{"formula": "InAl3P4", "sg": "P-43m", "case": "Ti on Al's site, an ordered alloy", "xc": "G0W0 from r2SCAN + r2SCAN relaxation energies", "remark": "less sure for a partly filled d or f shell; the host's gap may be too narrow; not converged with the cell's size; not checked against measurements", "charge-state transition level (0/+1) referenced to the VBM [eV]": 1.37}
{"formula": "(110) face of bare copper", "case": "ordered monolayer of the carboxylic acid C9H18O2 (R-COOH → RCOO* + ½ H2, R = octyl), 5.58 molecules/nm², 1 per cell", "xc": "r2SCAN+rVV10 on rev-vdW-DF2 geometries", "remark": "not checked against measurements", "work function of the surface without the monolayer [eV]": 4.55}
{"formula": "bare GeO2(110) in the rutile structure", "case": "ordered monolayer of the amine C12H27N (R-NH2 → RNH2*, R = dodecyl), 2.8 molecules/nm², 1 per cell", "xc": "rev-vdW-DF2", "remark": "sensitive to the slab's thickness", "number of gauche defects in the tails [per cell]": 0, "number of adsorbate–surface bonds averaged over the molecules [per molecule]": 1, "adsorbate–surface N–Ge bond length [angstrom]": 2.10}
{"formula": "amorphous In-Ga-Zn oxide (In:Ga:Zn = 1:1:4)", "case": "Zn atom (bonded to 4 O at 1.93 to 2.09 Å) (the higher in coupling of 2 such), defect-free, quenched sample 6", "xc": "r2SCAN", "remark": "such values missed their lab check; a learned potential made the glass", "⁶⁷Zn C_Q [MHz]": 15.9, "EFG asymmetry parameter η": 0.82}
{"formula": "Sc,H-codoped polar orthorhombic HfO2 (Pca2₁) with Sc on 6.25% of cation sites and H on 3.12% of anion sites", "case": "at zero stress, single quasirandom Hf30Sc2O62H2 supercell without domain walls, tensor axes: 1 long axis, 3 along P (P = 0 in fluorite)", "xc": "HSE06", "remark": "not checked against measurements", "piezoelectric stress coefficient e33 [C/m2]": -1.16, "piezoelectric stress coefficient e31 [C/m2]": -1.74, "piezoelectric stress coefficient e32 [C/m2]": -1.36, "piezoelectric stress coefficient e15 [C/m2]": -0.30, "piezoelectric stress coefficient e24 [C/m2]": 0.46}
{"formula": "intergranular diffusion of P along the Σ5 (210)[001] symmetrical tilt boundary in fcc Ir", "xc": "RPBE", "remark": "the same calculation in r2SCAN missed its lab check", "vacancy-mediated migration barrier of substitutional P on Ir sites along [001], as an P–vacancy pair [eV]": 1.48, "vacancy-mediated migration barrier of substitutional P on Ir sites along [1-20], as an P–vacancy pair [eV]": 1.63, "Em^[001] (P interstitial/interstitialcy) [eV]": 1.44, "Em^[1-20] (P interstitial/interstitialcy) [eV]": 1.72}
{"formula": "Si–N bond cleavage in Si(CH2SiH3)(OH)2-NHSiH3 (a cluster model of SiCN) by H2PO4⁻ in aqueous solution", "case": "extra explicit waters: 3, etchant: 1 M, mechanism: associative", "xc": "ωB97M-V/SMD//B3LYP-D4", "remark": "this method missed its lab check; ωB97M-V's Si-N barriers are far below those from measured etch rates", "gas-phase ΔEel part of the activation Gibbs energy at 25 °C [kJ mol⁻¹]": 34.8, "continuum solvation contribution to ΔG‡ at 25 °C [kJ mol⁻¹]": -37.5, "ΔZPE‡ at 25 °C [kJ mol⁻¹]": 11.1, "ΔH_therm contribution to ΔG‡(25 °C) [kJ mol⁻¹]": -2.3, "contribution of the entropy of activation to ΔG‡ at 25 °C (−TΔS‡) [kJ mol⁻¹]": 57.3}
{"formula": "AlH3(N(CH3)3) adsorbed on Al/Ru-terminated RuAl(110)", "xc": "detailed balance with unit sticking on optB88-vdW//rev-vdW-DF2", "remark": "the same calculation in rev-vdW-DF2 missed its lab check on binding energies", "log10(k_des/s⁻¹) at 200 °C": -20.4, "log10(k_des/s⁻¹) at 300 °C": -13.9, "log10(k_des/s⁻¹) at 400 °C": -9.4}
{"formula": "a free-standing (111) film of 6 cation layers cut from monoclinic (P21/c) Hf0.5Zr0.5O2", "case": "Hf and Zr in alternate planes, bare, doped with 1 Ti for Hf per 49 Å² cell, dopants in the outermost cation layer", "xc": "r2SCAN+rVV10", "remark": "not checked against measurements", "mean effective coordination number (ECoN) of Ti": 3.8, "mean Ti–ligand bond length [angstrom]": 1.859, "mean Ti Bader charge [e]": 2.25, "average change in bond vectors far from the dopants [angstrom]": 0.01}
{"formula": "hafnon (HfSiO4)", "case": "vacancy–La defect pair (V_O–La_Hf), in the q = -1 charge state", "xc": "r2SCAN", "remark": "such values missed their lab check", "ΔEB(O 1s) w.r.t. perfect bulk (initial-state approx., 1 atom, 2.3 Å from defect center) [eV]": -0.42, "initial-state O 1s core-level binding-energy shift relative to the perfect crystal, averaged over 2 atoms 2.5 Å from the defect center [eV]": -0.54, "initial-state O 1s core-level binding-energy shift relative to the perfect crystal, averaged over 2 atoms 2.6 Å from the defect center [eV]": -0.72, "initial-state O 1s core-level binding energy shift relative to pristine bulk for an atom 3.3 Å from the defect center (3rd highest value among 3 inequivalent site types at that distance) [eV]": -0.76, "initial-state ΔEB(O 1s) w.r.t. perfect crystal (one atom at r = 3.3 Å from defect center, 2nd highest value of 3 site types at this r) [eV]": -0.61, "initial-state O 1s core-level binding energy shift relative to pristine bulk, averaged over 2 atoms at 3.3 Å from the defect center (highest value among 3 inequivalent site types at that distance) [eV]": -0.10}
{"formula": "W(CH3)F5 + Al(CH3)3 → W(CH3)2F4 + Al(CH3)2F ligand-exchange transition state in the gas phase", "case": "elementary reaction 2 of 2 in the spin-singlet route", "xc": "ωB97X-V", "r(Al–F) for the bond made in the reaction [angstrom]": 1.69, "Al-F MBO (bond formed on reaction)": 0.89}
{"formula": "excess Pd atom in non-crystalline Mo2C", "case": "starting positions at the largest voids, after relaxation, mean over sites", "xc": "r2SCAN", "remark": "not checked against measurements; a learned potential made the glass", "solution energy with respect to elemental bulk Pd [eV]": 1.45}
{"formula": "zinc-blende ZnSe", "case": "vacancy–vacancy defect pair (V_Zn–V_Zn), most stable configuration of each charge state", "xc": "r2SCAN", "remark": "the pair may not be bound; not checked against measurements", "charge-state transition level (−4/−3) referenced to the VBM [eV]": 1.85, "pressure coefficient of the (-3/-4) charge transition level with respect to the valence band edge [meV/GPa]": 22, "pressure coefficient of the energy separation from the (-3/-4) level up to the CBM [meV/GPa]": 44}
{"formula": "tetragonal BaTiO3", "sg": "P4mm, No. 99", "case": "Ba-site Nb (Nb_Ba)", "xc": "DD-RSH-CAM", "remark": "the perfect host is probably unstable at 0 K; a further charge may be stable", "highest thermodynamically stable charge state [e]": 3, "q_min (lowest stable charge state) [e]": 0.00}
{"formula": "hexagonal La2O3", "case": "vacancy–Hf defect pair (V_O–Hf_La), most stable configuration of each charge state", "xc": "HSE06", "remark": "an unsure charge correction; not checked against measurements", "pressure coefficient of the (+3/+2) charge transition level with respect to the valence band edge [meV/GPa]": -31, "pressure coefficient of the energy separation from the (+3/+2) level up to the CBM [meV/GPa]": 36}
{"formula": "bilayer of GaSe-type In2SeTe (Se-In-In-Te from the bottom) with its upper layer shifted 7/12 of the cell's long diagonal from AbbA AccA stacking", "case": "sites lettered from the bottom, anions in capitals, AbbA BaaB is at 1/3", "xc": "r2SCAN+rVV10", "remark": "not checked against measurements", "ΔE relative to AbbA BaaB stacking [meV per unit cell]": 11.25, "d_int (distance between the layers' facing atomic planes) [angstrom]": 3.309, "out-of-plane potential difference (top minus bottom, in vacuum) [mV]": 515.2}